formula	space group	case	functional	remark	result
gas-phase proton-transfer reaction MoO2(NH2)Cl + NH3 → MoO2(NH2)2 + HCl	-	-	CCSD(T)//ωB97X-D3(BJ)	the same calculation in ωB97M-V missed its lab check on transition metals' reaction enthalpies	reaction enthalpy at 298 K 63.0 kJ/mol
Al8Mo3	C2/m	interstitial N next to a vacancy of Mo, vacancy on the 4i Mo site, cell with β = 101°	RPBE	not checked against measurements	formation energy relative to that of N's most stable site (extreme Al-rich limit, where a native defect costs no energy) 0.00 eV; formation energy relative to that of N's most stable site (extreme Mo-rich limit, where a native defect costs no energy) 2.14 eV; formation energy relative to that of N's most stable site (chemical potentials midway between their two extremes) 0.95 eV
rearranged form of bare monoclinic HfO2(001), then modified (added HCl: 5.7 per nm²)	-	recoil ejection of HfCl from the surface, kick along the outward normal to the group HfCl as a whole, which has 5 Hf-O and 1 Hf-Cl bonds to the surface and whose Hf lies 2.21 Å below the highest atom, 1.06 nm² cell at 0 K, one trajectory after a recoil of 15.44 eV	r2SCAN molecular dynamics	may be off, as the trajectory didn't conserve energy well	gain in potential energy (at 14.8 fs) 1.77 eV; gain in potential energy (at 29.8 fs) 3.27 eV; gain in potential energy (at 46.3 fs) 4.34 eV; gain in potential energy (at 65.8 fs) 6.59 eV; gain in potential energy (at 89.49 fs) 7.41 eV; gain in potential energy (at 117.97 fs) 9.12 eV
clean (1-102) facet of α-phase Al2O3	-	ordered monolayer of the amine C8H19N (R-NH2 → RNH2*, R = octyl)	BEEF-vdW on rev-vdW-DF2 geometries	not checked against measurements; a small difference, which magnifies errors	reaction energy per added molecule (on going from 2.74 to 4.11 per nm², negative if favourable) -1.7 eV
2H-AlN	-	nearest-neighbor B_Al–C_N pair, charge 0, spin 1/2, about C1 symmetry, nucleus: Al with 3 N at 1.87 to 1.90 Å and 1 C at 2.00 Å, 2.0 Å from the atom with the most spin	HSE06	the isotropic part lacks core polarization	principal ²⁷Al hyperfine value (smallest in size) -16.2 MHz; principal ²⁷Al hyperfine value (middle in size) -23.1 MHz; principal ²⁷Al hyperfine value (largest in size) -24.2 MHz
reaction Rh(C2H4)2(acac)* → Rh(C2H4)(acac)* + C2H4* on Rh(111) precovered with 11.4 Al per nm²	-	1.57 nm² cell, acac: acetylacetonate	rev-vdW-DF2	this method missed its lab check on clean surfaces' barriers; the layer has a lower arrangement that the search missed; the barrier may be far too high, as the path may not begin at the reactant's lowest pose; the surface itself rearranges; the search may have missed a lower arrangement of the layer; the clean surface's value is doubtful; it binds differently on the clean surface	energy of the transition state less that on the clean surface, both relative to the gas -1.39 eV
[Mg(C2H4NO2)(OH)(H2O)3] species in an aqueous medium	-	octahedral, singlet, ligand bound by 1 amine N and 1 carboxyl O; ligand, in any protonation state: glycinate	ωB97M-V/SMD//B3LYP-D4 with no outer waters	-	Wiberg bond order from Mg to the ligand's carboxyl O 0.10; Wiberg bond order from Mg to the ligand's amine N 0.10; Wiberg bond order from Mg to hydroxide 0.13; lowest Wiberg bond order from Mg to water 0.06; highest Wiberg bond order from Mg to water 0.09
HfO2/SiO2 stack on Si(110)	-	Si dangling bond (backed by three Si, a centre of the Pb family) near the interface, 0.8 Å into the Si from interface 4, the lower (110) face of Si against SiO2, total charge 0, reaction: Si• + H2 → Si-H + H	LC-ωPBE	one path at one site in one model; the same calculation in HSE06 missed its lab check	reaction energy from separated reactants to separated products 1.04 eV